- Ru [P63/mmc], brittle cleavage along a (0001) sheet of Co solutes occupying Ru lattice sites, 7.9 Co atoms/nm² (1 per 2 primitive surface cells), charge-neutral supercell, cleaved between atomic layers 2.13 Å apart: r2SCAN tensile stress across the cleavage plane when rigidly opened by 2.2 Å 6.86 GPa
- CdSe [P63mc], brittle cleavage parallel to the (10-10) crystallographic plane, wurtzite, cleaved across the 2.50 Å interlayer spacing, mixed Cd/Se termination on both faces: r2SCAN tensile stress across the cleavage plane when rigidly opened by 0.15 Å 4.91 GPa, tensile stress across the cleavage plane when rigidly opened by 0.3 Å 7.31 GPa, tensile stress across the cleavage plane when rigidly opened by 0.45 Å 8.17 GPa, tensile stress across the cleavage plane when rigidly opened by 0.51 Å 8.24 GPa, tensile stress across the cleavage plane when rigidly opened by 0.6 Å 8.13 GPa, tensile stress across the cleavage plane when rigidly opened by 0.8 Å 7.33 GPa
- ZrS2 [P-3m1], brittle cleavage parallel to the (0001) crystallographic plane, 1T polytype, cleaved between atomic planes 2.97 Å apart, S-terminated on both sides: r2SCAN+rVV10 tensile stress across the cleavage plane when rigidly opened by 0.15 Å 0.80 GPa, tensile stress across the cleavage plane when rigidly opened by 0.3 Å 1.25 GPa, tensile stress across the cleavage plane when rigidly opened by 0.45 Å 1.43 GPa, tensile stress across the cleavage plane when rigidly opened by 0.6 Å 1.51 GPa, tensile stress across the cleavage plane when rigidly opened by 0.64 Å 1.53 GPa, tensile stress across the cleavage plane when rigidly opened by 0.8 Å 1.46 GPa
- PdSi [Pnma], brittle cleavage parallel to the (001) crystallographic plane, isostructural with MnP, b axis shortest and c longest, split between layers 0.89 Å apart to give two silicon-terminated surfaces: r2SCAN tensile stress across the cleavage plane when rigidly opened by 1.05 Å 18.7 GPa, tensile stress across the cleavage plane when rigidly opened by 1.4 Å 13.5 GPa, tensile stress across the cleavage plane when rigidly opened by 1.9 Å 7.11 GPa, tensile stress across the cleavage plane when rigidly opened by 2.6 Å 2.36 GPa, tensile stress across the cleavage plane when rigidly opened by 3.6 Å 0.63 GPa
- TiN [Fm-3m], brittle cleavage along a (100) sheet of Fe solutes occupying Ti lattice sites, Fe at 2.79 atoms per nm² = 1 per 4 primitive cells of the plane, no net charge, fracture between atomic planes spaced 2.12 Å, Ti+N-terminated on both sides: r2SCAN tensile stress across the cleavage plane when rigidly opened by 2.2 Å 2.43 GPa
- Cu [Fm-3m], brittle cleavage along a (100) sheet of Ca solutes occupying Cu lattice sites, 3.92 Ca atoms/nm² (1 per 4 primitive surface cells), charge-neutral supercell, cleaved between atomic layers 1.79 Å apart: r2SCAN tensile stress across the cleavage plane when rigidly opened by 0.25 Å 13.3 GPa, tensile stress across the cleavage plane when rigidly opened by 0.45 Å 17.3 GPa, tensile stress across the cleavage plane when rigidly opened by 0.61 Å 18.0 GPa, tensile stress across the cleavage plane when rigidly opened by 0.65 Å 18.1 GPa, tensile stress across the cleavage plane when rigidly opened by 0.9 Å 16.5 GPa, tensile stress across the cleavage plane when rigidly opened by 1.4 Å 10.7 GPa